DFT results

Within DFT (PBE), Heusler MnNi2Ge is found to have an electronic DOS in a window of about ±0.2 eV centered on the Fermi energy of 0.661 states/eV per atom, an avg. Fermi velocity vF of 4.111 10⁵ m/s, a spin polarization around the Fermi energy of -23.46 % and a max. atomic spin moment ms of 3.379 μ_B.